Computed values

GGA-PBEsol gives a neutral Te vacancy (V(Te)) (site 4 of 4) in In5 Te8 Zn1 (C2) (pure-element reservoirs, 28-atom supercell) an E_form of 0.42 eV. LDA gives the (11-20) Cd3 Mg1 S3 Se1 surface (P3m1) (8.3 Å thin film) a calculated band-gap energy of 1.84 eV. HSE predicts that PtAg5 (P4/mmm) has a density of electronic states g(E) within roughly 0.4 eV on either side of the Fermi level of 0.283 states/eV per atom. BEEF-vdW predicts that Nb incorporated on the Hf sublattice (Nb(Hf)) in C2 Hf3 Zr1 (R-3m) (1-in-12 replacement) (remark: doubtful: it includes the strain energy of another functional's geometry) has a substitutional energy of 0.40 eV. r2SCAN+D3(BJ) predicts that a two-dimensional crystal of Mo1 Nb1 S6 V1 (Cm) (thickness 1 layer) has a VBM depth below vacuum of 6.01 eV. PET-OMAD-S (machine-learned potential) predicts that Br6 Tl2 W1 (I4/m) has an E_f of -0.70 eV per atom. r2SCAN+D3(BJ)-ATM predicts that the (110) surface of Ti2Rh (I4/mmm) (4.3 Å film) has a density of electronic states g(E) within roughly 0.2 eV on either side of the Fermi level of 1.352 states/eV per atom. HSE gives a neutral Al vacancy (V(Al)) (next to 6 Al, 6 Ni and 2 Pt) in Al4 Ni3 Pt1 (I4/mmm) (periodic cell with 32 atoms) a density of electronic states g(E) within roughly 0.4 eV on either side of the Fermi level of 0.315 states/eV per atom. GGA-PBEsol gives the (111) B1 Co6 Sn2 surface (Fm-3m) (12.9 Å thin film) an E_vac − E_F of 4.86 eV. OFR2 gives a neutral Ir-on-Te antisite in Zr6IrTe2 (P31m) (27-atom cell) a density of electronic states g(E) within roughly 0.4 eV on either side of the Fermi level of 0.834 states/eV per atom. r2SCAN+SOC predicts that Sr1 Zn2 (P6/mmm) has a calculated band-gap energy of 0.00 eV. HSE predicts that the (100) Cd2 P2 Ra1 surface (I4/mmm) (8.5 Å thin film) has a calculated band-gap energy of 0.46 eV.